According to rev-vdW-DF2, the reaction SiH3Cl* → SiH2Cl* + H* on Si-terminated MnP-type RhSi(011) (axes b < a < c) precovered with 4.4 PF3 per nm² (in-plane cell area 1.58 nm²) has a Si–H distance in the transition state, breaking bond of 1.73 Å, a magnitude of the TS imaginary frequency with the slab atoms held fixed of 21 cm-1, a net adsorbate charge at the transition state from Bader analysis of 0.10 e and a ZPE difference between transition state and initial state of -0.02 eV.